First-principles data

gas-phase dissociative electron attachment e⁻ + Si(nPr)Cl3 → Si(nPr)Cl2 + Cl⁻ / PBE0-D3(BJ)//ωB97X-D3(BJ) (remark: not checked against measurements) / reaction threshold energy from thermochemistry at 0 K: 1.17 eV
an isolated pair of neutral Nb and Cs atoms, lowest electronic state found, relative to the separate atoms / scalar-relativistic LDA (remark: not checked against measurements) / energy relative to the separated atoms at R = 0.35 Å: 8563.1 eV / energy relative to the separated atoms at R = 0.4 Å: 5887.4 eV / energy relative to the separated atoms at R = 0.45 Å: 4235.1 eV / energy relative to the separated atoms at R = 0.5 Å: 3149.5 eV / energy relative to the separated atoms at R = 0.6 Å: 1807.2 eV / energy relative to the separated atoms at R = 0.7 Å: 1049.9 eV
cubic HfMo$_2$ (space group Fd$\bar{3}$m), relaxed using the r2SCAN functional / r2SCAN meta-GGA / ρλ at constant λ: 12.1 ×10⁻¹⁶ Ω m²
Ti_W–H_ad defect pair in a free-standing trigonal-prismatic (2H) WS$_2$ monolayer / rev-vdW-DF2 / stable defect charge q (E$_F$ = midgap): -1 e
CH$_3$CH(CH$_3$)O adlayer/TiSi(210) (Si-terminated, b < c < a), 0.97 nm² of surface per periodic cell / rev-vdW-DF2 (remark: the surface itself rearranges; at best metastable in rev-vdW-DF2; a forced packing, past saturation) / work function Φ at 7.2 nm⁻²: 2.88 eV / q$_{Bader}$ per adsorbate (average, 7.2 nm⁻²): -0.68 e
a-In-Ga-O (cation ratio In:Ga = 1:2), Ga atom (bonded to 5 O; 2.44 Å from the defect) at an O vacancy holding two H (charge +2; as one H on metal and a hydroxyl; the missing O was bonded to 4 Ga; nearest metals Ga at 1.8 Å, Ga at 2.0 Å, Ga at 2.2 Å, Ga at 2.2 Å and Ga at 3.3 Å) / r2SCAN meta-GGA (remark: not checked against measurements; a learned potential made the glass; without the cell's charged background, about 0.2 eV higher per unit of positive charge; with the core hole its sign may differ) / initial-state Ga 1s binding energy relative to the average for gallium in the defect-free film: 0.43 eV / change in the atom's initial-state Ga 1s binding energy on introducing the defect: 0.41 eV
3C-carborundum (space group F$\bar{4}$3m), S$_{\mathrm{C}}$, charge state +2, free-carrier scattering neglected / r2SCAN + T-matrix and Boltzmann transport (remark: this method missed its lab check on dopants that give free carriers; the defect's scattering is probably a little low; may not be converged in the phonon mesh) / 300 K lattice thermal conductivity at a defect density of 1E17 cm-3: 504 W/(m K) / κ$_L$ at 300 K with 1 × 10¹⁸ defects/cm³: 498 W/(m K) / lattice thermal conductivity at 300 K for a defect concentration of 1 × 10¹⁹ cm⁻³: 453 W/(m K) / κ$_{latt}$(300 K) at a defect concentration of 1×10²⁰ cm⁻³: 319 W/(m K) / κ$_L$ at 300 K with 1 × 10²¹ defects/cm³: 172 W/(m K)
amorphous SiO2 with 4.1 OH per nm², tetrakis(dimethylamido)hafnium adsorbed on a full inhibitor layer of butyltrihydroxysilane (bound by Si(nBu)(OH)3 + H* → SiC4H11O2* + H2O; 2.8 per nm²), less one molecule per cell,, 1.45 nm² cell / rev-vdW-DF2//r2SCAN+rVV10 (remark: not checked against measurements; a better pose may have been missed; one patch of a glass that a learned potential made; the slab has a lower form) / non-dissociative adsorption energy (negative if bound): -0.93 eV
zinc-blende GeSi, Ce$_{\mathrm{Si}}$, growth conditions Δμ_Ce = 0 eV and Δμ_Si = 0 eV, measured from the elemental solids or gases / r2SCAN with HSE06 band edges (remark: not converged with the cell's size; not checked against measurements) / formation energy at the VBM for charge state +2: 2.02 eV / formation energy at the VBM for charge state +1: 1.44 eV / formation energy at the VBM for charge state 0: 2.06 eV / formation energy at the VBM for charge state -1: 2.54 eV / formation energy at the VBM for charge state -2: 3.99 eV / defect formation energy at mid-gap: 1.98 eV
isolated system of one neutral cobalt atom and one neutral rhenium atom, lowest-energy spin-unrestricted solution found / scalar-relativistic MP2 (remark: unlike r2SCAN's) / 2M_S at R = 1.2 Å: 4 / 2M_S at R = 1.5 Å: 0.00 / 2M_S at R = 1.8 Å: 2
dissociation of adsorbed SiClI$_3$ into adsorbed SiI$_3$ and Cl on the Co/Si-terminated CoSi(100) surface / harmonic transition-state theory on r2SCAN+rVV10//rev-vdW-DF2 (remark: the same calculation in rev-vdW-DF2 missed its lab check on barriers; an adsorbate has partly split; the slab's lower magnetic state isn't used) / log10 k$_{fwd}$ (s⁻¹) at 200 °C: -0.3 / log10 k$_{fwd}$ (s⁻¹) at 300 °C: 2.0 / log10 k$_{fwd}$ (s⁻¹) at 400 °C: 3.5
amorphous oxide with a metal composition of In:Ga:Zn = 2:3:1, O atom (neighbours Zn at 1.96 Å (which has 4 O), Zn at 2.02 Å (4 O), In at 2.15 Å (5 O), In at 2.20 Å (5 O)), no defects, quench #1 / LAK ΔSCF on r2SCAN geometries (remark: not checked against measurements; a learned potential made the glass) / O 1s XPS binding energy shift vs. the mean over O atoms in the defect-free film: 0.09 eV